First-principles data

MACE-MPA-0 (machine-learned potential) run on LaCuGa3 (I4mm), +1% uniaxial strain along [110] finished: energy relative to the unstrained cell = 0.507 meV/atom, uniaxial stress, positive in tension = 0.823 GPa
DFT (r2SCAN) run on Lu1 O1 P1 V1 (Pmma, no. 51), -1% biaxial strain in the (100) plane finished: net magnetic moment = 0.0 μB per atom
PET-OMAD-S (machine-learned potential) run on Au1 Sb1 Te1 (C2/c, no. 15) (remark: doubtful: it relaxed to a cell whose proportions differ from the given one's by over 8%) finished: lowest optical phonon at the zone centre (negative if imaginary) = 35.14 cm⁻¹
DFT (PBEsol) run on YF3 (P63/mmc) finished: mean electron effective mass = 2.25 electron masses